Calculated properties

Se4SiY5(010) slab in Immm, orthorhombic by DFT-r2SCAN (remark: on (010), N next to Y, H to Si and Y) -> r2SCAN NH3(g) dissociative chemisorption barrier 0.09 eV, r²SCAN barrier height ΔE‡ for dissociating adsorbed NH3 1.07 eV, TS energy for NH3 bond scission calculated with the r2SCAN meta-GGA 0.09 eV, r2SCAN final-state (FS) energy of NH3 split into neighbouring adsorbates -0.46 eV
LaCoSn2 in Cmcm, (131) surface by DFT-r2SCAN (remark: on (131), N next to Co and La, H to Co) -> r2SCAN NH3(g) dissociative chemisorption barrier 0.01 eV, r²SCAN barrier height ΔE‡ for dissociating adsorbed NH3 0.93 eV, TS energy for NH3 bond scission calculated with the r2SCAN meta-GGA 0.01 eV
Ni14SiTi(101) slab in P4/mmm, tetragonal by DFT-r2SCAN (remark: on the TiNi7 side of (101), with the saddle 0.50 eV below the gas) -> r2SCAN NH3(g) dissociative chemisorption barrier 0.00 eV
CaNi4In in F-43m, (100) surface by DFT-r2SCAN (remark: on (100), with the saddle 0.12 eV below the gas) -> r2SCAN NH3(g) dissociative chemisorption barrier 0.00 eV